Computed values

- Nb$_2$Hf$_2$CN$_3$ (P4/mmm), substitutional Zr impurity at the Hf site (next to 6 N), substituted fraction x = 1/8: r2SCAN density of states within about 0.4 eV of the Fermi level 0.403 states/eV per atom
- AlNb$_2$Sb$_3$ (P$\bar{4}$m2): r2SCAN+SOC density of states within about 0.4 eV of the Fermi level 0.248 states/eV per atom